Computed values

We ran r2SCAN+rVV10 on SiH2(NMe2)2 adsorbed on amorphous SiO2 with 4.1 OH per nm² (molecular adsorption, coverage 0.69 nm⁻²) (remark: one small patch, and a learned potential made the glass; the surface is metastable, as it has a lower form) and found that its shortest hydrogen bond (O-H···N, from the surface's H to the acceptor) is 1.51 Å, its largest change in Si-N bond length on adsorption is 0.069 Å, its largest change in C-N bond length on adsorption is 0.028 Å and its largest change in Si-H bond length on adsorption is -0.011 Å.